Calculated properties

Calculations on Al on Si's site at the perfect screw dislocation in SiC (F-43m) (Burgers vector 1/2⟨110⟩, line along ⟨110⟩, core structure: glide set, reconstructed with a double period, one defect per 12.3 Å of line) with r2SCAN meta-GGA yield a distance from Al to its nearest atom (at the core, charge -1) of 1.98 Å, a Löwdin charge of Al (at the core, charge -1) of 0.81 e, a distance of its best site from the core's centre (charge -1) of 2.1 Å and an excess Voronoi volume of its best site in the clean core (charge -1) of 9.0 %.